Calculated properties

a (011)-oriented monoclinic Mg$_2$Mn(PO$_4$)$_2$ surface (space group P2$_1$/c) (top layer O, then Mg, O, P and O) was studied in r²SCAN+U, where its calculated gap at face equals 3.72 eV.

a (100)-oriented orthorhombic Ca$_2$ScGaTe$_5$ surface (space group Cmc2$_1$) (top layer Ca$_2$ScGaTe$_5$, then Ca$_2$ScGaTe$_5$) was studied in r²SCAN+rVV10, where its surface energy equals 0.73 J/m².

a (112)-oriented orthorhombic Sr$_2$ZnF$_6$ surface (space group Cmce) (top layer SrF (out of SrF$_2$), then F, ZnF$_2$, F, SrF$_2$ and F and, on the other side, top layer F (out of SrF$_2$), then F and Sr) was studied in r²SCAN, where its mean surface energy equals 0.63 J/m², its empty surface states below conduction bottom equals 0.24 eV and its mean tensile surface stress averaged over directions equals 0.5 N/m.

Within r²SCAN, a neutral Pb vacancy defect in tetragonal Pb$_2$ZrTiO$_6$ (space group P4mm) (Pb-rich) is found to have a defect formation energy of 4.48 eV.

P on Si's site next to interstitial O in diamond cubic Si (space group Fd-3m) was studied in HSE, where its binding energy (positive if they attract) (Fermi level at the valence band's top) equals 0.23 eV, its binding energy (positive if they attract) (Fermi level at mid-gap) equals 0.23 eV, its binding energy (positive if they attract) (Fermi level at the conduction band's bottom) equals 0.23 eV and its binding energy (positive if they attract) (between neutral defects) equals 0.23 eV.

Within r²SCAN+rVV10 with HSE06 band edges, a Mo vacancy defect in hexagonal MoTe$_2$ (space group P$\bar{6}$m2) (site 2h at 1/3 2/3 0.32) (remark: further charges may be stable) is found to have a zero phonon line (hole capture at charge -1) of 0.74 eV, a relaxation energy (hole capture at charge -1) of 0.10 eV, a mean phonon energy (hole capture at charge -1) of 12 meV, a lower bound on the Huang Rhys factor (hole capture at charge -1) of 8.7, a classical barrier to nonradiative capture (hole capture at charge -1) of 1.02 eV and an emission peak if radiative (hole capture at charge -1) of 0.64 eV.

Within HSE, an Al vacancy defect in hexagonal La$_3$MgAlS$_7$ (space group P6$_3$) (remark: further charges may be stable) is found to have a transition level above valence band (+3/+1) of 0.94 eV, a transition level below conduction band (+3/+1) of 2.43 eV, a transition level above valence band (+1/-1) of 1.37 eV, a transition level below conduction band (+1/-1) of 2.00 eV, a transition level above valence band (-1/-3) of 1.72 eV and a transition level below conduction band (-1/-3) of 1.65 eV.

H at an interstitial site in cubic Y$_2$O$_3$ was studied in r²SCAN, where its metastable transition level above valence band (+1/0) equals 4.14 eV and its metastable transition level above valence band (0/-1) equals 1.19 eV.